DFT results

formula & symmetry & system & functional & lowest optical phonon at the zone centre (negative if imaginary) [cm⁻¹] \\
\hline
ε-Ag3Sn & Pmmn & -1% biaxial strain in the (001) plane & r²SCAN & 57.88 \\